Relaxed structures from a DFT study of Mg on Cu's site next to Na on Cu's site in Cu2O (Pn-3m)

They can include metastable forms and reference structures, such as a clean host or a free molecule. Learned potentials proposed many of the starting structures, and made any amorphous part.

A periodic cell (Cu78MgNaO40, charge +1), relaxed in HSE06:
120
Lattice="-8.5633 4.2816 8.5633 8.5633 -8.5633 4.2816 8.5633 4.2816 8.5633" pbc="T T T"
Cu 1.064 -1.092 1.029
O 2.118 -2.175 2.111
Cu 1.263 0.997 2.945
Cu 3.204 -1.158 3.224
O 0.096 0.093 4.126
O 4.236 -4.348 4.298
O 4.282 -0.148 4.356
Cu 7.539 -7.485 5.34
Cu 1.101 -1.009 5.263
Cu -0.976 1.119 5.279
Cu 5.366 -5.373 5.363
Cu 7.556 -3.26 5.397
Cu 3.182 -3.23 5.354
Cu 5.387 -1.173 5.428
Cu 3.238 0.917 5.465
O 2.177 2.197 6.328
O 6.492 -6.404 6.428
O 2.13 -2.093 6.392
O -2.059 2.149 6.422
O 6.293 2.237 6.401
O 6.497 -2.192 6.496
Cu 1.05 -3.187 7.438
Cu -5.405 3.124 7.407
Cu 7.562 -5.328 7.504
Cu 5.373 -3.25 7.53
Cu 9.529 -3.024 7.496
Cu 3.21 -1.061 7.509
Cu -0.96 -0.95 7.503
Cu -3.148 1.072 7.482
Cu 1.158 1.134 7.474
Cu 5.305 1.115 7.514
Cu 3.237 3.222 7.464
Cu 7.438 3.249 7.464
Cu 7.498 -1.056 7.579
Cu -1.165 3.279 7.622
Na 10.881 -5.355 8.366
O -4.272 4.131 8.471
O 4.272 -4.316 8.575
O 8.665 -4.279 8.581
O 4.273 0.012 8.605
O 0.114 0.084 8.598
O 4.309 4.263 8.565
O 8.544 0.024 8.674
Cu 11.984 -3.133 9.448
Cu 5.376 -5.378 9.633
Cu 3.236 -3.204 9.648
Cu 7.532 -3.211 9.625
Cu -3.222 3.115 9.621
Cu 5.342 -1.071 9.67
Cu 9.671 -1.105 9.658
Cu 1.158 -1.023 9.669
Cu -1.023 1.084 9.672
Cu 3.186 1.101 9.655
Cu 7.427 1.063 9.747
Cu 5.322 3.174 9.698
Cu 0.984 3.311 9.668
Cu 9.146 -5.299 10.193
O 10.781 -2.266 10.627
O 6.42 -2.173 10.71
O 2.221 -2.1 10.747
O -2.162 2.084 10.745
O 2.077 2.188 10.684
O 6.328 2.095 10.842
Cu 5.343 -3.291 11.728
Cu 11.782 -1.159 11.746
Cu 3.172 3.248 11.749
Cu 1.002 5.409 11.733
Cu 1.11 -3.199 11.757
Cu 9.615 -3.198 11.783
Cu 13.942 -3.224 11.769
Cu -1.012 -1.094 11.802
Cu 7.466 -1.076 11.779
Cu -3.235 1.001 11.807
Cu 1.069 1.078 11.793
Cu 9.6 1.056 11.762
Cu -1.134 3.224 11.784
Cu 7.49 3.235 11.767
Cu 5.381 5.376 11.755
Cu 3.253 -1.03 11.886
Cu -3.213 5.219 11.861
Cu 5.291 1.02 11.987
O 4.266 4.321 12.804
O -0.118 4.388 12.807
O 8.446 -4.128 12.937
O 0.078 -0.053 12.897
O 8.512 0.014 12.851
O 4.236 -0.031 13.135
Cu 3.229 -3.366 13.821
Cu 11.775 -3.219 13.891
Cu 1.252 -1.103 13.909
Cu 9.599 -1.06 13.901
Cu 3.103 1.247 13.881
Cu 7.522 1.17 13.913
Cu 0.964 3.347 13.884
Cu 5.381 3.313 13.891
Cu -1.184 5.44 13.909
Cu 3.155 5.364 13.865
Cu 7.267 -3.076 13.964
Mg 4.402 -1.04 14.842
O 2.51 -2.066 14.942
O 10.69 -2.136 14.945
O 2.023 6.387 14.926
O 6.095 -2.055 15.02
O 2.044 2.311 14.971
O 6.511 2.313 14.975
Cu 7.349 -1.06 16.005
Cu 11.76 -1.077 16.038
Cu 5.434 1.255 16.043
Cu 3.198 3.294 16.045
Cu 0.991 5.357 16.081
O 4.297 -0.041 16.755
O 8.512 -0.002 17.023
O 4.335 4.287 17.123
Cu 5.314 -1.001 18.033
Cu 9.557 -1.074 18.123
Cu 7.504 1.076 18.152
Cu 5.399 3.21 18.199
Cu 3.219 5.324 18.186
O 6.467 2.136 19.273
O 8.575 -0.001 21.363

A periodic cell (Cu78MgNaO40, charge +1), relaxed in DD-r2SCAN (12.1% exact exchange):
120
Lattice="-8.4975 4.2487 8.4975 8.4975 -8.4975 4.2487 8.4975 4.2487 8.4975" pbc="T T T"
Cu 1.06 -1.08 1.012
O 2.096 -2.163 2.091
Cu 1.259 0.975 2.899
Cu 3.185 -1.158 3.191
O 0.095 0.106 4.089
O 4.203 -4.336 4.273
O 4.274 -0.171 4.312
Cu 1.101 -0.988 5.212
Cu -0.965 1.122 5.245
Cu 7.498 -7.426 5.298
Cu 5.336 -5.342 5.33
Cu 3.161 -3.212 5.311
Cu 7.517 -3.242 5.366
Cu 5.365 -1.181 5.389
Cu 3.234 0.882 5.42
O 2.175 2.183 6.228
O 2.126 -2.064 6.331
O 6.465 -6.354 6.389
O -2.052 2.125 6.388
O 6.235 2.224 6.35
O 6.468 -2.182 6.46
Cu -5.372 3.091 7.339
Cu 1.05 -3.151 7.365
Cu 9.465 -2.988 7.432
Cu 3.204 -1.052 7.449
Cu -3.126 1.05 7.438
Cu 1.175 1.136 7.387
Cu 3.219 3.184 7.38
Cu 7.38 3.228 7.396
Cu 7.534 -5.287 7.455
Cu 5.347 -3.236 7.477
Cu 7.46 -1.053 7.536
Cu -0.933 -0.924 7.455
Cu 5.27 1.101 7.46
Cu -1.181 3.252 7.596
Na 10.769 -5.324 8.331
O -4.247 4.083 8.404
O 4.243 -4.296 8.503
O 8.652 -4.263 8.518
O 0.145 0.109 8.527
O 4.275 4.213 8.488
O 4.264 -0.003 8.551
O 8.494 0.026 8.622
Cu 11.911 -3.107 9.369
Cu 7.515 -3.207 9.549
Cu -3.202 3.076 9.55
Cu 5.33 -5.35 9.563
Cu 3.224 -3.182 9.567
Cu 5.325 -1.085 9.603
Cu 9.611 -1.109 9.587
Cu 1.174 -1 9.588
Cu -1 1.082 9.599
Cu 3.175 1.086 9.577
Cu 5.279 3.139 9.62
Cu 0.974 3.29 9.601
Cu 7.377 1.051 9.684
Cu 9.034 -5.261 10.183
O 10.705 -2.273 10.545
O 6.395 -2.19 10.627
O 2.066 2.167 10.589
O 2.222 -2.079 10.657
O -2.148 2.053 10.668
O 6.281 2.081 10.763
Cu 5.308 -3.291 11.633
Cu 0.995 5.37 11.633
Cu 1.115 -3.171 11.656
Cu 9.54 -3.187 11.697
Cu 13.842 -3.211 11.677
Cu 11.695 -1.174 11.66
Cu -0.988 -1.092 11.717
Cu 7.413 -1.077 11.687
Cu -3.21 0.974 11.722
Cu 1.073 1.067 11.699
Cu 9.516 1.052 11.673
Cu -1.129 3.194 11.697
Cu 3.155 3.217 11.65
Cu 7.43 3.218 11.68
Cu 5.356 5.331 11.667
Cu 3.252 -1.024 11.789
Cu -3.158 5.161 11.763
Cu 5.267 1.005 11.9
O 4.241 4.282 12.7
O -0.122 4.362 12.702
O 0.094 -0.057 12.802
O 8.43 0.024 12.757
O 8.373 -4.09 12.854
O 4.227 -0.042 13.035
Cu 3.185 -3.359 13.715
Cu 3.091 1.249 13.735
Cu 3.13 5.319 13.746
Cu 11.683 -3.205 13.77
Cu 1.256 -1.102 13.807
Cu 9.52 -1.046 13.788
Cu 7.464 1.18 13.818
Cu 0.96 3.329 13.765
Cu 5.344 3.289 13.794
Cu -1.181 5.406 13.797
Cu 7.203 -3.037 13.853
Mg 4.35 -1.031 14.744
O 2.505 -2.05 14.839
O 10.61 -2.122 14.813
O 2.038 2.296 14.832
O 1.998 6.332 14.795
O 6.041 -2.029 14.895
O 6.466 2.31 14.886
Cu 11.673 -1.076 15.901
Cu 7.293 -1.045 15.866
Cu 3.181 3.256 15.918
Cu 5.395 1.256 15.951
Cu 0.983 5.316 15.957
O 4.251 -0.05 16.613
O 8.453 0.004 16.87
O 4.303 4.236 17.003
Cu 5.264 -0.993 17.887
Cu 9.482 -1.065 17.965
Cu 7.458 1.066 18.005
Cu 5.363 3.167 18.068
Cu 3.19 5.269 18.052
O 6.435 2.11 19.134
O 8.515 0.001 21.183

A periodic cell (Cu78MgNaO40, charge +1), relaxed in r2SCAN:
120
Lattice="-8.4939 4.2469 8.4939 8.4939 -8.4939 4.2469 8.4939 4.2469 8.4939" pbc="T T T"
Cu 1.057 -1.065 1.003
O 2.082 -2.16 2.086
Cu 1.243 0.959 2.855
Cu 3.176 -1.149 3.178
O 0.087 0.132 4.091
O 4.19 -4.348 4.273
O 4.281 -0.172 4.295
Cu 1.099 -0.97 5.202
Cu 7.505 -7.414 5.296
Cu 5.333 -5.343 5.333
Cu 3.153 -3.213 5.304
Cu -0.975 1.139 5.256
Cu 7.517 -3.231 5.376
Cu 5.363 -1.178 5.384
Cu 3.242 0.853 5.436
O 2.175 2.185 6.189
O 2.129 -2.049 6.317
O 6.224 2.218 6.347
O 6.469 -6.346 6.393
O -2.081 2.121 6.402
O 6.464 -2.17 6.466
Cu 1.053 -3.137 7.349
Cu -5.379 3.089 7.33
Cu 9.449 -2.968 7.427
Cu 3.212 -1.048 7.442
Cu 1.177 1.148 7.361
Cu 3.211 3.17 7.362
Cu 7.37 3.228 7.384
Cu 7.539 -5.278 7.46
Cu 5.345 -3.233 7.474
Cu 7.468 -1.052 7.545
Cu -0.928 -0.906 7.464
Cu -3.141 1.04 7.454
Cu 5.266 1.091 7.46
Cu -1.207 3.248 7.619
Na 10.753 -5.33 8.337
O -4.258 4.077 8.404
O 4.237 -4.297 8.491
O 8.683 -4.275 8.517
O 0.152 0.136 8.524
O 4.262 4.201 8.474
O 4.278 -0.021 8.561
O 8.502 0.031 8.63
Cu 11.944 -3.096 9.369
Cu 7.543 -3.224 9.55
Cu 5.307 -5.355 9.563
Cu 3.226 -3.177 9.555
Cu 5.341 -1.104 9.61
Cu 9.616 -1.12 9.582
Cu 1.18 -0.981 9.577
Cu -1 1.099 9.6
Cu 3.183 1.077 9.57
Cu -3.209 3.074 9.553
Cu 5.271 3.135 9.608
Cu 0.97 3.291 9.605
Cu 7.379 1.053 9.688
Cu 8.995 -5.265 10.223
O 10.701 -2.296 10.538
O 6.413 -2.215 10.627
O 2.225 -2.07 10.642
O 2.071 2.163 10.573
O -2.156 2.051 10.68
O 6.283 2.093 10.756
Cu 5.307 -3.311 11.624
Cu 1.116 -3.163 11.64
Cu 3.157 3.209 11.642
Cu 0.999 5.368 11.629
Cu 9.53 -3.201 11.694
Cu 13.831 -3.218 11.666
Cu 11.685 -1.194 11.655
Cu -0.983 -1.087 11.722
Cu 7.42 -1.079 11.676
Cu -3.218 0.964 11.725
Cu 1.078 1.07 11.694
Cu 9.497 1.063 11.671
Cu -1.13 3.191 11.706
Cu 7.423 3.234 11.684
Cu 5.362 5.327 11.666
Cu 3.263 -1.019 11.77
Cu -3.124 5.152 11.753
Cu 5.279 1.008 11.889
O 4.243 4.276 12.693
O -0.112 4.36 12.704
O 0.095 -0.046 12.802
O 8.41 0.038 12.756
O 8.361 -4.086 12.866
O 4.25 -0.051 13.016
Cu 3.146 -3.373 13.706
Cu 3.1 1.254 13.68
Cu 3.127 5.317 13.732
Cu 11.667 -3.21 13.75
Cu 7.195 -3.026 13.848
Cu 1.255 -1.104 13.796
Cu 9.505 -1.037 13.778
Cu 7.461 1.207 13.822
Cu 0.974 3.323 13.76
Cu 5.338 3.287 13.801
Cu -1.181 5.404 13.79
Mg 4.34 -1.028 14.735
O 10.599 -2.12 14.793
O 2.505 -2.042 14.833
O 2.055 2.279 14.813
O 1.99 6.328 14.778
O 6.037 -2.015 14.879
O 6.459 2.319 14.905
Cu 11.664 -1.076 15.882
Cu 7.292 -1.04 15.853
Cu 3.188 3.23 15.918
Cu 0.981 5.317 15.949
Cu 5.397 1.263 15.985
O 4.243 -0.064 16.598
O 8.455 0.014 16.851
O 4.292 4.22 17.015
Cu 9.476 -1.06 17.947
Cu 5.261 -0.994 17.875
Cu 7.46 1.068 17.995
Cu 5.357 3.146 18.074
Cu 3.177 5.258 18.055
O 6.446 2.104 19.139
O 8.504 0.007 21.157

A periodic cell (Cu158MgNaO80, charge +1), relaxed in r2SCAN:
240
Lattice="4.2469 8.4939 12.7408 -4.2469 8.4939 -12.7408 -12.7408 8.4939 4.2469" pbc="T T T"
Cu -5.277 9.531 -11.683
O -6.313 10.58 -10.584
Cu -3.188 9.546 -9.561
Cu -9.537 11.64 -9.564
Cu -11.722 13.791 -9.55
O -4.207 8.462 -8.476
O -8.501 12.702 -8.471
Cu -3.105 7.436 -7.41
Cu -5.256 9.545 -7.416
Cu -7.41 11.65 -7.417
Cu -3.181 11.722 -7.439
Cu -9.521 13.807 -7.403
Cu -15.91 15.929 -7.434
O -6.311 10.617 -6.352
O -14.83 14.894 -6.355
O -10.52 14.92 -6.324
Cu -9.594 11.539 -5.425
Cu -3.113 5.34 -5.308
Cu -5.261 7.448 -5.308
Cu -7.391 9.523 -5.33
Cu -3.146 9.593 -5.326
Cu -7.448 13.662 -5.316
Cu -11.624 13.827 -5.332
Cu -13.75 15.907 -5.253
Cu -5.318 11.709 -5.235
Cu -3.269 13.835 -5.213
Cu -9.483 15.963 -5.192
O -4.187 8.517 -4.256
O -8.512 12.53 -4.323
O -12.73 12.75 -4.321
O -4.344 12.811 -4.112
O -12.675 16.908 -4.133
O -8.487 16.918 -3.943
Cu -11.667 11.684 -3.252
Cu -9.588 13.593 -3.279
Cu -7.412 7.428 -3.199
Cu -3.164 7.428 -3.181
Cu -9.563 9.506 -3.236
Cu -5.256 9.554 -3.169
Cu -7.423 11.563 -3.189
Cu -3.213 11.704 -3.157
Cu -13.724 13.826 -3.195
Cu -1.082 13.791 -3.16
Cu -11.478 15.864 -3.172
Cu -5.51 13.885 -3.141
Cu -13.758 18.035 -3.146
Mg -8.367 15.918 -2.254
O -10.634 10.583 -2.191
O -2.092 10.581 -2.202
O -10.204 14.937 -2.153
O -10.668 19.293 -2.185
O -6.328 6.401 -2.118
O -2.112 6.357 -2.106
O -6.336 10.573 -2.076
O -14.751 14.897 -2.093
O -6.665 14.934 -2.139
O -2.172 14.861 -2.126
O -14.836 19.158 -2.148
Cu -11.459 13.697 -1.385
Cu -1.022 3.259 -1.06
Cu -3.151 9.558 -1.083
Cu -9.539 11.592 -1.099
Cu -1.074 11.654 -1.099
Cu -13.739 11.776 -1.079
Cu -5.413 15.887 -1.145
Cu -1.087 15.917 -1.074
Cu -11.79 18.294 -1.103
Cu -3.141 5.312 -1.002
Cu -5.276 7.463 -1.042
Cu -7.414 9.505 -1.03
Cu -5.302 11.662 -1.01
Cu -7.324 13.613 -1.007
Cu -3.211 13.803 -1.036
Cu -13.687 15.977 -1.046
Cu -7.354 18.245 -1.037
Cu -13.784 20.205 -1.047
Cu -1.204 7.461 -0.907
O -8.488 16.908 -0.422
Na -10.481 15.935 -0.181
O -12.622 12.909 -0.136
O -4.265 16.916 -0.113
O -8.509 8.467 0.026
O -4.196 8.51 0.024
O -0.045 8.577 0.033
O -8.439 12.56 0.027
O -0.039 12.716 -0.005
O -12.545 16.989 -0.008
O -4.179 4.29 0.117
O -4.261 12.751 0.05
O -12.715 21.23 0.058
Cu -7.461 15.982 0.843
Cu -9.256 18.148 0.837
Cu -11.657 11.76 0.956
Cu -5.369 13.839 1.046
Cu -13.732 13.879 1.008
Cu -3.206 15.902 1.01
Cu -13.697 18.047 1.001
Cu -5.28 18.003 0.98
Cu -11.604 20.108 1.032
Cu -7.389 20.153 1.033
Cu -3.125 3.179 1.13
Cu -1.021 5.359 1.071
Cu -7.444 7.422 1.103
Cu -3.15 7.438 1.104
Cu -9.597 9.541 1.058
Cu -5.258 9.53 1.131
Cu -1.096 9.621 1.12
Cu -7.381 11.552 1.136
Cu -3.209 11.702 1.135
Cu -9.515 13.579 1.137
Cu -1.084 13.801 1.06
Cu -5.282 5.336 1.151
Cu -12.273 15.954 1.665
O -10.609 14.89 1.884
O -6.483 14.938 2.027
O -10.512 18.948 1.987
O -10.675 10.647 2.066
O -2.135 14.885 2.118
O -6.315 19.071 2.074
O -6.378 6.383 2.189
O -2.104 6.366 2.182
O -6.315 10.549 2.242
O -2.16 10.643 2.215
Cu -11.621 13.853 3.048
Cu -9.581 15.896 3.039
Cu -11.708 9.569 3.146
Cu -9.578 11.676 3.143
Cu -7.478 13.828 3.118
Cu -5.351 15.919 3.105
Cu -11.652 18.008 3.129
Cu -7.447 18.015 3.082
Cu -9.567 20.083 3.097
Cu -1.042 3.191 3.215
Cu -3.178 5.288 3.228
Cu 1.042 5.344 3.161
Cu -9.59 7.396 3.2
Cu 1.04 9.575 3.205
Cu -1.053 11.697 3.239
Cu -3.158 13.804 3.207
Cu -1.044 15.919 3.189
Cu -3.157 17.997 3.176
Cu -11.718 22.278 3.179
Cu -5.307 7.424 3.269
Cu -1.069 7.456 3.253
Cu -7.429 9.498 3.265
Cu -3.192 9.557 3.288
Cu -5.259 11.651 3.271
O -8.553 16.968 4.128
O -8.49 12.728 4.203
O -12.68 12.854 4.195
O -4.239 16.911 4.192
O -8.586 21.206 4.186
O -0.01 4.3 4.259
O -8.525 8.434 4.291
O -4.245 8.477 4.347
O -0.03 8.554 4.308
O -4.184 12.732 4.301
O 0.051 12.75 4.266
Cu -7.474 15.924 5.204
Cu -9.597 18.022 5.231
Cu -5.333 17.979 5.215
Cu -7.504 20.134 5.215
Cu -9.587 9.535 5.313
Cu -11.671 11.73 5.257
Cu -7.462 11.668 5.304
Cu 1.1 11.694 5.348
Cu -9.56 13.803 5.255
Cu -5.298 13.806 5.297
Cu -1.017 13.808 5.328
Cu -3.162 15.891 5.289
Cu -11.711 15.981 5.311
Cu -11.703 20.152 5.297
Cu -9.587 22.29 5.29
Cu -1.076 5.321 5.362
Cu -7.406 7.43 5.361
Cu -3.197 7.412 5.421
Cu 1.014 7.464 5.368
Cu -5.338 9.542 5.38
Cu -1.121 9.55 5.418
Cu -3.2 11.636 5.416
O -6.444 19.033 6.237
O -10.662 10.623 6.335
O -10.635 14.872 6.308
O -6.401 14.891 6.294
O -10.629 19.08 6.34
O 2.053 6.373 6.434
O -6.436 10.608 6.407
O -2.085 14.87 6.384
O -2.142 6.334 6.476
O -2.21 10.545 6.53
Cu -9.623 11.721 7.383
Cu -5.367 11.698 7.441
Cu -3.182 13.817 7.425
Cu -7.493 13.862 7.361
Cu -9.597 15.941 7.392
Cu -5.316 15.917 7.374
Cu -7.496 18.02 7.359
Cu -9.561 20.168 7.379
Cu -11.641 22.313 7.442
Cu -1.069 7.442 7.477
Cu -7.441 9.518 7.504
Cu 1.06 9.596 7.476
Cu -1.087 11.668 7.481
Cu -3.21 9.468 7.665
O -8.599 12.841 8.423
O -4.233 16.95 8.449
O -0.037 8.546 8.526
O -4.296 12.788 8.473
O 0.03 12.773 8.462
O -8.553 17.007 8.473
Cu -5.377 9.742 9.454
Cu -7.51 11.824 9.492
Cu -3.186 11.788 9.55
Cu -1.02 13.841 9.541
Cu -5.354 13.857 9.536
Cu -7.484 15.955 9.542
Cu 1.007 7.45 9.576
Cu 3.18 9.608 9.573
Cu -1.021 9.69 9.577
Cu 1.085 11.729 9.56
Cu -9.642 13.855 9.554
Cu -9.578 18.075 9.571
O -2.054 10.802 10.622
O -6.424 14.897 10.614
O 2.138 10.679 10.653
O -10.583 19.147 10.683
Cu 1.067 9.551 11.649
Cu -5.296 11.765 11.658
Cu -0.981 11.79 11.73
Cu -7.461 13.834 11.709
Cu -3.152 13.847 11.693
Cu -9.603 15.947 11.708
Cu -5.336 15.929 11.683
Cu -7.457 18.053 11.65
O -8.523 17.023 12.745
O -4.207 12.772 12.756
Cu -5.315 13.805 13.807
Cu -7.466 15.937 13.799
O -6.412 14.851 14.855
O -8.484 16.967 16.959
